Calculated properties

- FMgO2Y in R3m: evGW0 calculated energy band gap 6.74 eV
- Ga16O24SSe3W2 in Pm: HSE06+D3 calculated lowest direct bandgap 2.18 eV, volumetric mass density 6.66 g/cm^3, E_hull (compound itself excluded from the hull) 39 meV per atom